With r²SCAN+rVV10, we obtain for IrSe$_{16}$W$_{7}$ (space group No. 38) a magnetization M of 0.00 Bohr magnetons per atom. Calculations on the (21-31) surface of Mn3TeO6 (space group R-3) with r2SCAN yield a γ$_{surf}$ of 0.62 J/m^2. Calculations on As$_{3}$RbZn$_{4}$ (001) (space group No. 123) with r2SCAN yield an ionization energy of 1.59 eV. Calculations on As$_{2}$Fe$_{2}$Na (space group No. 139) with r2SCAN yield a site magnetic moment (max.) of 2.88 μB, a μ_0M_s of 0.00 T, an absolute DOS spin polarization at E$_{F}$ of 0.00 % and an E(lowest non-FM order) − E(FM) of -212.2 meV per magnetic atom. With RPBE, we obtain for the (114) surface of Pd4GeSb (space group Pnma) (remark: on (114), next to Pd) a RPBE activation energy for CH$_{4}$ dissociation from the gas phase of 1.42 eV, a RPBE energy of the CH$_{4}$ dissociation transition state relative to the gas-phase molecule and clean surface of 1.42 eV and a DFT-RPBE energy of side-by-side CH$_{4}$ dissociation products of 1.14 eV. Calculations on B$_{2}$IrV$_{2}$ (210) (space group No. 58) with r2SCAN yield a γ$_{surf}$ of 3.30 J/m^2. Calculations on Co$_{5}$Y (space group No. 191) with r2SCAN yield a formation energy from the elements of -0.07 eV per atom. With r2SCAN, we obtain for MoW$_{2}$ (311) (space group No. 227) (slab: large) a r²SCAN adsorption energy of H$_{2}$O of -1.31 eV, a r²SCAN adsorption energy of NH$_{3}$ of -1.75 eV and an adsorption energy of H$_{2}$O relative to that of NH$_{3}$ at the r²SCAN level of 0.43 eV. With r²SCAN+rVV10, we obtain for Cu$_{2}$GeTe$_{4}$Zn (211) (space group No. 82) a γ$_{surf}$ of 0.56 J/m^2. Calculations on the (100) surface of β-Ca2SiO4 (space group P21/c) with r2SCAN yield a γ$_{surf}$ of 0.89 J/m^2. With r²SCAN+rVV10, we obtain for Hg2As3Br (space group C2/c) a magnetization M of 0.00 Bohr magnetons per atom. Calculations on AsPd$_{5}$Tl (111) (space group No. 123) with r2SCAN yield a γ$_{surf}$ of 1.28 J/m^2. Calculations on Ca3SiBr2 (space group Immm) with r²SCAN+rVV10 yield a density of 3.00 g/cm^3, an energy relative to competing phases of 19 meV/atom and a cohesive energy of 3.82 eV per atom. With r²SCAN+rVV10, we obtain for CdMg$_{2}$Se$_{2}$Te (space group No. 9) a formation energy from the elements of -1.09 eV per atom. Calculations on CLaZn (space group No. 12) with r2SCAN yield a formation energy from the elements of -0.34 eV per atom. Calculations on LiYI4 (space group P2/c) with HSE06 yield a calculated minimum vertical gap between the valence and conduction bands of 3.95 eV. With r2SCAN, we obtain for a (010) slab of Bi(N$_{3}$)$_{3}$ (bismuth triazide) (space group No. 2) a γ$_{surf}$ of 0.11 J/m^2. With r²SCAN+U+rVV10, we obtain for HoO$_{3}$V (space group No. 62) a density of 7.98 g/cm^3 and an energy relative to competing phases of -61 meV/atom. Calculations on BiCa$_{2}$O$_{6}$V (space group No. 36) with HSE06 yield a calculated VBM–CBM gap of 4.37 eV. Calculations on CuV2O6 (space group P-1) with r²SCAN+U yield an atomic volume of 12.3 Å3/atom. Calculations on P$_{2}$SiSr (space group No. 15) with DD-r²SCANH with spin-orbit coupling yield a smallest vertical gap relative to the band gap E$_{g}$, both from DD-r2SCANH of 0.03 eV. Calculations on CuGePS (space group No. 29) with r2SCAN yield a K$_{0}$ of 85 GPa. With HSE06, we obtain for CsO$_{6}$Te$_{2}$ (space group No. 166) a magnetization M of 0.00 Bohr magnetons per atom. Calculations on monoclinic aluminum niobate with r2SCAN yield a lowest antisite pair formation energy of 2.29 eV. With r2SCAN, we obtain for the (11-21) surface of NaSrAs (space group P-62m) (remark: may be polar) a γ$_{surf}$ of 0.68 J/m^2. With r2SCAN, we obtain for Fe$_{3}$InSn$_{2}$ (0001) (space group No. 191) (remark: on the Fe3In side of (0001), next to Fe) an E$_{a}$(H$_{2}$O* dissociation, r2SCAN) of 0.65 eV, a DFT-r2SCAN reaction barrier for H$_{2}$O dissociation starting from the free molecule and clean surface of 0.27 eV, a r²SCAN co-adsorption energy of adjacent H$_{2}$O fragments of -1.69 eV and a TS energy for H$_{2}$O bond scission calculated with the r2SCAN meta-GGA of 0.266 eV. Calculations on La$_{4}$Ni$_{2}$Ru (space group No. 122) with r2SCAN yield a formation energy from the elements of -0.24 eV per atom. With an optimally tuned hybrid with spin-orbit coupling, we obtain for RbS$_{4}$Tl (space group No. 1) a calculated VBM–CBM gap of 2.79 eV. With r²SCAN+U, we obtain for inverse spinel copper(II) gallate (space group No. 74) a site magnetic moment (max.) of 0.72 μB, a μ_0M_s of 0.00 T and an E(lowest non-FM order) − E(FM) of -3 meV per magnetic atom. With r²SCAN+rVV10, we obtain for LiRh (space group No. 187) a formation energy from the elements of -0.13 eV per atom. With r²SCAN+rVV10, we obtain for LiCoSn4 (space group I4/mcm) a formation energy from the elements of -0.09 eV per atom. Calculations on orthorhombic Ge$_{5}$Y$_{3}$ with r2SCAN (remark: with most of the surface rearranged) yield a particle elongation (Gibbs–Wulff construction) of 1.03, an equilibrium crystal shape (ECS) flatness of 1.02, a percentage of total facet area from the dominant form in the equilibrium morphology of 28 %, a weighted surface energy γ̄ (Wulff shape) of 0.88 J/m^2, a formation energy of a 5 nm nanoparticle of -0.624 eV per atom and a sphericity of the Wulff shape of 0.94.